Ba3Sr5Ca2Zn2 in Imm2 | HSE06 | E_f -0.04 eV/atom
Sr2AuSb in Fm-3m, (110) facet, 13.7 Å thin film | HLE17 | ionization energy 3.78 eV
NiSe (nickel(II) selenide) in P-3m1, sheet, 1 layer thick | rVV10 | cleaving energy 0.46 J/m2
Sr5As3 in P63/mcm, Ca_{Sr} (3-fold site), 1 out of 20 | r2SCAN+SOC | average DOS within approximately ±0.4 eV of the Fermi level 0.245 states/eV per atom
Sb2CrS6 in P-1 | rVV10 | a-axis lattice constant 3.668 Å | unit-cell parameter b 7.224 Å | lattice parameter c 7.999 Å
SrPbTeO6 in P312, Sr_{i} (q = 0), calculated in a cell of 27 atoms | r2SCAN | largest displacement magnitude among host-lattice atoms 1.974 Å
Mg4ZrAg5 in P4/mmm, (110) facet, 9.0 Å thin film | HSE06 (remark: doubtful: it includes the strain energy of another functional's geometry) | specific surface energy 1.04 J/m2
Ti2Ta4Nb in P-1 | PET-MAD-S 1.6 (machine-learned potential) | atomic volume 17.9 A^3/atom
Ba2PbSrO4 in Cmmm | MACE-MPA-0 (machine-learned potential) | E_f -2.27 eV/atom
Ti5In, (010) film, thickness ≈ 12 Å | r2SCAN | electron work function 4.03 eV
Ga5Al7 in C2/m | r2SCAN+D4 | average DOS within approximately ±0.4 eV of the Fermi level 0.397 states/eV per atom
HgZnTe2 in Pmn21, Se substituting for Te (next to 3 Hg and 1 Zn), 1 in 16 | r2SCAN+rVV10 | ΔE_sub -0.25 eV